Computed values

The reaction Mo(CO)6 → Mo(CO)5* + CO on non-crystalline Si3N4 with areal densities of 4.3 F and 4.3 NH per square nanometre (1.16 nm² cell) was studied in r²SCAN+rVV10 (remark: its edge-sharing tetrahedra may be unusually reactive; one patch of a glass that a learned potential made; the slab has a lower form), where its length of the Mo-N bond created by the reaction, measured in the product equals 2.48 Å.